Computed values

Sn substituting for Cu at the (101)[010] symmetric tilt grain boundary in θ-CuAl2 (substituting for Cu 2.0 Å from the boundary plane, one solute atom per 0.92 nm²) was studied in r2SCAN meta-GGA (remark: not checked against measurements; a lower structure of the clean boundary exists), where its E_seg relative to a substitutional site in bulk CuAl2 (negative if bound) equals -0.28 eV.